Computed values

a free-standing (112) film of 8 cation layers cut from tetragonal (P42/nmc) Hf0.5Zr0.5O2, indexed on a 3.6 × 3.6 × 5.2 Å cell, Hf and Zr in alternate planes, with 1 HF taken up on each face per 37 Å² cell by r2SCAN+rVV10 (remark: not checked against measurements; it may have no barrier to the lower form; only metastable) => energy relative to the most stable structure found for this film 44 meV per cation
(001)-cut slab of alpha-PbO₂-type SnO₂ (Pbcn) with 4 cationic layers and vacuum on both sides, indexed on a 4.7 × 5.7 × 5.2 Å cell, bare by r2SCAN+rVV10 (remark: not checked against measurements; it may have no barrier to the lower form; only metastable) => energy relative to the most stable structure found for this film 46 meV per cation, unsigned vacuum potential jump ΔV_vac between opposite faces 0.00 eV